First-principles data

| compound | space group | system | method | remark | result |
|---|---|---|---|---|---|
| gas-phase protolysis Ni(CH2CHCH2)Cp + HCOOH → Ni(HCOO)Cp + CH3CHCH2 | - | - | ωB97X-D3(BJ) | - | ΔS_act at 298 K and 1 bar (triplet PES, separated reactants as reference) -153.8 J/(mol K); ΔZPE‡ relative to separated reactants (triplet path) -10.8 kJ mol⁻¹ |
| binding of the C6H4N3⁻ anion to [Mn(H2O)6]²⁺ yielding [Mn(C6H4N3)(H2O)5]⁺ + H2O in water | - | ligand, in any protonation state: benzotriazole | PBE0-D3(BJ)/SMD//B3LYP-D4 with 12 explicit outer waters | the same calculation in ωB97M-V/SMD missed its lab check; the method's mean absolute error on like measurements is 2.2 log units | log10 of the association constant at 25 °C 2.5 |
| a-SiO2 (4.1 OH/nm²) | - | band of the antisymmetric Si-O stretch of O bonded to two Si (one mode per cell) at the reacting site after the step O-H* + Si(nPr)(OMe)3 → O-Si(nPr)(OMe)2* + MeOH, 1.5 nm² cell | r2SCAN+rVV10 | not checked against measurements; one small patch, and a learned potential made the glass; the product may have lower forms | surface-normal component of the infrared intensity per cell 160 km/mol |
| cubic nickel monoaluminide | Pm-3m | C bound to the Ni vacancy, C next to 1 Ni and 4 Al, including the vacancy's formation, C taken from diamond, removed Ni referred to the pure element | PBEsol on rescaled r2SCAN geometries | not checked against measurements | dissolution energy neglecting zero-point vibrations 3.77 eV |
| interstitial Ir in amorphous Al2O3 | - | charge +2, Fermi level at mid-gap, mean over cells' lowest sites | DD-PBE0 on r2SCAN geometries | not checked against measurements; a learned potential made the glass; the glass settled further in some cells | E_sol (ref. free Ir atom) -2.76 eV |
| WI3 adsorbed on the Si-terminated (112) surface of tetragonal WSi2 | - | - | r2SCAN+rVV10//rev-vdW-DF2 | the same calculation in rev-vdW-DF2 missed its lab check on binding energies | Gibbs free energy change on adsorption (harmonic) at 200 °C and 10 Pa -4.60 eV; Gibbs free energy change on adsorption (harmonic) at 300 °C and 10 Pa -4.30 eV; Gibbs free energy change on adsorption (harmonic) at 400 °C and 10 Pa -4.00 eV |
| hydroxylated monoclinic ZrO2(-111), with 4.5 bridging OH per nm² | - | O atom (in C9H17N2O3Zr; bonded to O and C; one of 2 alike) of the adsorbed product of the step O-Zr(C5H5)(NMe2)2* + O3 → O-Zr(NMe2)2(C5H5O3)* (earlier: ZrCp(NMe2)3 binds at O-H and loses NMe2 as HNMe2), coverage 0.75 per nm² | r2SCAN+rVV10 | the product may have lower forms | O–O bond length 1.43 Å; O-C bond distance 1.44 Å; height above the topmost non-hydrogen atom of the adsorbate-free surface 4.6 Å |
| amorphous Si40C44H60 (SiC:H, [H] = 42 at.%) | - | reaction Si-Si + HF → Si-F + H-Si of one molecule with one Si-Si bond, at one 2.21 Å bond picked as typical, with the attacked Si bonded to 1 H, 2 C and 1 Si, and the leaving Si to 3 C and 1 Si at angles of 88°, 100° and 115° to the bond | r2SCAN+rVV10 | this method missed its lab check on reaction energies; the glass is a bond-switching model; other bonds change too; the attacked bond doesn't fully break | energy change on reaction, starting from the free gas and the gas-free glass (negative when favoured) -0.13 eV |